Q: What does Stillinger-Weber (force field) give for a nanosheet of W<sub>2</sub>Se<sub>3</sub>S (biaxial strain ε<sub>∥</sub> = -1%)?
A: The elastic strain energy is 2.980 meV atom⁻¹ and the mean in-plane 2D stress (positive = tensile) is -1.598 N/m.

Task: estimate the DFT (LDA) result for TiPt<sub>7</sub>Si<sub>5</sub>Ge<sub>3</sub> (Pm).
Answer: density of electronic states g(E) within roughly 0.4 eV on either side of the Fermi level 0.395 states/eV per atom

Task: estimate the AM05 result for strontium scandium niobium oxide (SrSc<sub>2</sub>NbO<sub>6</sub>) (R32).
Answer: DOS(E<sub>F</sub>) 0.584 states/eV per atom

Task: estimate the DFT-PBE result for cesium silver fluoride (CsAgF<sub>2</sub>) (P4/mmm).
Answer: volume 22.5 A^3/atom